With GGA-PBEsol, we obtain for SrAlGe [P6$_3$/mmc, #194] a total magnetic moment per atom of 0.00 μB per atom.
With r²SCAN, we obtain for Rb$_2$Na$_4$Zn$_2$O$_5$ [C2/m, #12] a total magnetic moment per atom of 0.00 μB per atom.
With r2SCAN+rVV10, we obtain for Tl2CaHfS4 [C2/c] a total magnetic moment per atom of 0.00 μB per atom.
With r2SCAN+rVV10, we obtain for strontium gallium tantalate (Sr$_2$GaTaO$_6$) [I4/m, #87] a total magnetic moment per atom of 0.00 μB per atom.